H-terminated Si(100)-(2×1) (one H per dimer atom), etch step (*Si)2(*SiH)SiH + Br(g) → (*Si)2(*SiH)Si• + HBr(g) (Br• taking H), 1.18 nm² surface cell / RPBE//r2SCAN+rVV10 (remark: not checked against measurements; without the halogen atom's spin-orbit coupling) / reaction energy (from the separated reactants to the separated products) -0.52 eV
Co(CO)<sub>2</sub>* → Co(CO)* + CO* on Al(CH<sub>3</sub>)-precovered (6.6 nm⁻²) Al/Co-terminated CoAl(110), surface cell area 0.91 nm² / RPBE//rev-vdW-DF2 (remark: this method puts whole depositions too far uphill; the layer rearranges into a higher form than its reference, and a lower one may exist; an adsorbed state may be short-lived) / reaction energy (each species adsorbed separately) -0.86 eV
CH<sub>3</sub>OH* → CH<sub>3</sub>O* + H* on Ir(100) / rev-vdW-DF2 (remark: not checked against measurements) / reaction energy (each species adsorbed separately) -0.47 eV
surface reaction CH<sub>2</sub>CH<sub>2</sub>N(CH<sub>2</sub>)CH<sub>2</sub>_ads → CH<sub>2</sub>CH<sub>2</sub>NCH<sub>2</sub>_ads + CH<sub>2</sub>_ads on Ni<sub>2</sub>Al<sub>3</sub>(10-11), Al termination / rev-vdW-DF2 (remark: not checked against measurements) / reaction energy (each species adsorbed separately) -0.52 eV
the reaction AlH3Cl* → AlH3* + Cl* on Al-terminated NiAl(100) / r2SCAN+rVV10//rev-vdW-DF2 (remark: this method puts whole depositions too far uphill) / reaction energy (each species adsorbed separately) -0.16 eV
dissociation step H<sub>2</sub>(a) → 2 H(a) over Ru(0001) with an adlayer of 2.9 CH<sub>2</sub>CHCH<sub>2</sub> per nm², surface cell area 1.02 nm² / optB88-vdW//rev-vdW-DF2 (remark: not checked against measurements) / reaction energy (each species adsorbed separately) -0.66 eV
the reaction cyclo[CH(SiCl)CHCHCHCH]* → (Cp)* + SiCl* on Sc/Si-terminated ScSi(010) (axes c < a < b) / rev-vdW-DF2 (remark: not checked against measurements; a bond is so stretched that an adsorbate may be little more than its pieces) / reaction energy (each species adsorbed separately) -2.11 eV
the reaction MoH2Cp2* → MoHCp2* + H* on Mo(111) / RPBE//rev-vdW-DF2 (remark: this method puts whole depositions too far uphill; an adsorbate's ring lies on the surface, and has nearly left its metal) / reaction energy (each species adsorbed separately) -0.24 eV